Computed values

crystal, system, theory, rise of the SiCl (at 9.64 fs) [Å], rise of the SiCl (at 20.01 fs) [Å], rise of the SiCl (at 33.35 fs) [Å], rise of the SiCl (at 48.57 fs) [Å], rise of the SiCl (at 66.17 fs) [Å], rise of the SiCl (at 88.17 fs) [Å]
"H/Si(100)-(2×1) (1 H per dimer atom, then H → Cl at 0.8 nm⁻²)", "recoil ejection of SiCl from the surface, 9.692 eV of recoil energy imparted along the outward normal to the entire SiCl moiety, attached via 3 Si–Si bonds with its Si lying 1.94 Å beneath the topmost atom, 1.18 nm² simulation cell, 0 K, single run", r2SCAN molecular dynamics, 0.51, 1.02, 1.55, 2.05, 2.52, 3.02